Computed values

| Crystal | Space group | Case | Method | Remark | Result |
|---|---|---|---|---|---|
| polar tetragonal (P4mm) BaTiO3(001) slab between the (001) faces of two short-circuited rhodium electrodes | - | 16 cation planes thick, ending in TiO2 below and BaO above, fcc Rh strained to fit the film, abrupt single-domain model, polarized toward the top interface, planes counted from the interface that the polarization points away from | r²SCAN+rVV10 | not checked against measurements | local density of states at the Fermi energy in cation plane 1 0.16 per eV per cation; local density of states at the Fermi energy in cation plane 2 0.0064 per eV per cation; local density of states at the Fermi energy in cation plane 3 0.0069 per eV per cation; local density of states at the Fermi energy in cation plane 4 0.00016 per eV per cation; local density of states at the Fermi energy in cation plane 5 0.00029 per eV per cation; local density of states at the Fermi energy in cation plane 6 4.7e-06 per eV per cation |
| HfO2 | Pca21 | Y on Hf's site, net spin 2 μB at charge +1 and 1 μB at charge 0 | DFT-r2SCAN | the same atoms are lower as another defect; one charge would lose its carrier to a band; such energies were too low in their lab check | vertical emission energy for radiative capture of an electron by the defect in charge state +1 4.27 eV; vertical photoionization energy for hole emission from charge state +1 0.67 eV |
| reactant complex of the gas-phase oxidative addition IrCp + SiH2Cl2 → IrH(SiHCl2)Cp | - | triplet state | ωB97X-D3(BJ) | - | Si–H separation for the bond that undergoes scission in the reaction 1.48 Å; MBO of the Si–H bond that breaks in the reaction 0.91; r(Ir–Si) for the bond made in the reaction 2.55 Å; MBO of the Ir–Si bond that forms in the reaction 0.56; r(Ir–H) for the bond made in the reaction 2.93 Å; MBO of the Ir–H bond that forms in the reaction 0.03 |
| reaction MoO2Cl2* + SiCl3* → MoO2Cl* + SiCl4* on Si-terminated hexagonal MoSi2(10-11) | - | - | r²SCAN+rVV10//rev-vdW-DF2 | the same calculation in rev-vdW-DF2 missed its lab check; the surface itself rearranges; close to its periodic image, so may depend on the cell's size; only an estimate, as no saddle converged; further bonds break past the saddle | activation energy relative to the separately adsorbed reactants 0.99 eV |
| gas-phase reaction SiCl3(NEtMe) → SiHCl3 + MeN=CHMe | - | - | transition-state theory on ωB97M-V//PBE0-D3(BJ) | not checked against measurements | log10 of the first-order rate coefficient at the high-pressure limit, in s⁻¹, at 200 °C -18.8; log10 of the first-order rate coefficient at the high-pressure limit, in s⁻¹, at 300 °C -13.2; log10 of the first-order rate coefficient at the high-pressure limit, in s⁻¹, at 400 °C -9.3 |
| α-Al2O3 | R-3c | Cl on O's site next to interstitial O, in its lowest form at each charge | DD-r²SCAN | not checked against measurements | trap level Et − Ev (-/+) 4.90 eV; pressure coefficient of ε(+1/-1) − EV 1 meV/GPa; pressure dependence of the (+1/-1) level depth below EC, d(EC − ET)/dP 49 meV/GPa |
| amorphous HfO2 between TaN(001) electrodes | - | Hf atom (bonded to 7 O at 2.17 to 2.32 Å and 1 N at 2.39 Å; 2.7 Å into the amorphous HfO2 from the electrode's outer plane) in a stack | LAK ΔSCF on r²SCAN geometries | atoms' shifts narrowly missed their lab check; one small model of the interface; the oxide's binding energies are probably too high | Hf 4f binding energy relative to gas-phase HfF4 (solid referenced to the Fermi level, gas to the vacuum level) -8.54 eV |
| ruthenium (10-15) substrate carrying an adsorbed layer of atomic oxygen | - | lateral cell area: 1.35 nm² | r²SCAN+rVV10//rev-vdW-DF2 | - | average formation energy per adsorbate with respect to O2 gas, 14.8 adsorbates/nm² -2.30 eV; average formation energy per adsorbate with respect to O2 gas, 17.7 adsorbates/nm² -2.09 eV |